DFT results

[r2SCAN+rVV10] tetragonal palladium thallium telluride (Pd5TlTe2) in #139: net magnetic moment μ = 0.0 Bohr magnetons per atom
[r2SCAN+U] monoclinic strontium cerium copper oxide (SrCeCu2O4) in #12: net magnetic moment μ = 0.0 Bohr magnetons per atom
[HSE06] tetragonal GaLiGeO4 in #91: net magnetic moment μ = 0.0 Bohr magnetons per atom
[r2SCAN+rVV10] monoclinic magnesium ruthenium osmium boride (Mg8Ru5Os3B32) in #6: net magnetic moment μ = 0.0 Bohr magnetons per atom
[r2SCAN+rVV10] rhombohedral YLuAsTe in #160: net magnetic moment μ = 0.0 Bohr magnetons per atom
[r2SCANh] tetragonal Ga2MgSiAs4 in #121: net magnetic moment μ = 0.0 Bohr magnetons per atom
[HSE06] tetragonal tellurium dioxide in #136: net magnetic moment μ = 0.0 Bohr magnetons per atom
[r2SCAN] rhombohedral magnesium gallium zirconium nitride (MgGa3ZrN5) in #160: net magnetic moment μ = 0.0 Bohr magnetons per atom
[r2SCAN+U] monoclinic sodium nickel oxide (Na4NiO3) in #9 (remark: the magnetic order is undecided): net magnetic moment μ = 0.2 Bohr magnetons per atom
[r2SCAN] tetragonal magnesium silver antimonide (Mg5Ag2Sb4) in #121: net magnetic moment μ = 0.0 Bohr magnetons per atom
[r2SCAN] trigonal Bi3DyPbSi3O13 in #143 (remark: 4f moments left out): net magnetic moment μ = 0.0 Bohr magnetons per atom
[r2SCAN] C40 tantalum disilicide: net magnetic moment μ = 0.0 Bohr magnetons per atom
[vdW-DF-cx] Na3PdC2 in R-3m: net magnetic moment μ = 0.0 Bohr magnetons per atom
[r2SCAN+rVV10] orthorhombic LiNa2K6Sb3Se6S6 in #42: net magnetic moment μ = 0.0 Bohr magnetons per atom
[r2SCAN] tetragonal SnAlInMgSb4 in #82: net magnetic moment μ = 0.0 Bohr magnetons per atom
[r2SCAN] tetragonal AlSF in #119: net magnetic moment μ = 0.0 Bohr magnetons per atom
[r2SCAN] Li2CaAl in Fm-3m: net magnetic moment μ = 0.0 Bohr magnetons per atom
[r2SCAN] K2InGaS4 in C2/c: net magnetic moment μ = 0.0 Bohr magnetons per atom
[r2SCAN] PtGa in P213: net magnetic moment μ = 0.0 Bohr magnetons per atom
[r2SCAN+rVV10] cubic Pt-Cd-Bi compound PtCdBi in #216: net magnetic moment μ = 0.0 Bohr magnetons per atom
[r2SCAN] orthorhombic zinc nickel selenide (ZnNiSe2) in #25: net magnetic moment μ = 0.0 Bohr magnetons per atom
[PBEsol] orthorhombic lithium magnesium cobalt boride (LiMgCoB6) in #51: net magnetic moment μ = 0.0 Bohr magnetons per atom
[r2SCAN] tetragonal strontium lanthanum oxide (Sr3La2O5) in #139: net magnetic moment μ = 0.0 Bohr magnetons per atom
[HSEsol] triclinic thallium mercury gallium chloride (Tl2Hg4GaCl9) in #2: net magnetic moment μ = 0.0 Bohr magnetons per atom
[r2SCAN] monoclinic magnesium zinc bromide (MgZnBr4) in #14: net magnetic moment μ = 0.0 Bohr magnetons per atom
[r2SCAN] rhombohedral lithium calcium arsenide (Li2CaAs) in #160: net magnetic moment μ = 0.0 Bohr magnetons per atom
[r2SCAN] cubic cadmium beryllium selenide (CdBe3Se4) in #215: net magnetic moment μ = 0.0 Bohr magnetons per atom
[r2SCAN] cubic titanium tungsten nitride (TiW3N4) in #221: net magnetic moment μ = 0.0 Bohr magnetons per atom
[PBEsol] monoclinic zinc hafnium titanium nitride (Zn2HfTiN4) in #9: net magnetic moment μ = 0.0 Bohr magnetons per atom
[r2SCAN] monoclinic Ba-Pt-Au compound Ba2Pt5Au in #10: net magnetic moment μ = 0.0 Bohr magnetons per atom
[r2SCAN] CsAgIn2Te4 in C2/c: net magnetic moment μ = 0.0 Bohr magnetons per atom
[r2SCAN] cubic strontium nickel hydride (Sr4Ni3H12) in #229 (remark: the magnetic order is undecided): net magnetic moment μ = 0.0 Bohr magnetons per atom